With PBE, we obtain for ordered HgSe0.4Te0.6 (R-3m, no. 166) a mean atomic volume of 27 A^3/atom.

Calculations on WTaS2Se2 (P3m1, no. 156) with PBE+D3(BJ) yield a mean atomic volume of 19 A^3/atom.